With PBEsol+SOC, we obtain for Co2Mg3 (P-3m1) (on the lattice of Co2In3) a magnetization M of 0.40 μB per atom.
Calculations on orthorhombic Hf$_5$CrMn$_6$ intermetallic (Immm) with r2SCAN (remark: doubtful) yield a magnetization M of 1.21 μB per atom.
Calculations on TmNiGe (P63/mmc) with HISS yield a magnetization M of 0.66 μB per atom.
Calculations on NiOF3 (C2/m) (-1.6% uniaxial strain along [010]) with r2SCAN yield a magnetization M of 0.40 μB per atom.
With PBEsol+SOC, we obtain for tetragonal SrMnAs (strontium manganese arsenide) (P4/nmm) (at 4.5 GPa) a magnetization M of 0.65 μB per atom.
With r2SCAN, we obtain for wurtz-kesterite Ag$_2$FeS$_4$Si (spins up-down-up-down) a magnetization M of 0.00 μB per atom.
Calculations on tetragonal CoAg$_6$Al intermetallic (P4/mmm) (+2.25% biaxial strain in the (001) plane) with LDA (VWN) yield a magnetization M of 0.00 μB per atom.
Calculations on cubic MgFe$_3$O$_4$ (magnesium iron oxide) (Pm-3m) (spins up-up-down) with SCAN+rVV10 yield a magnetization M of 0.50 μB per atom.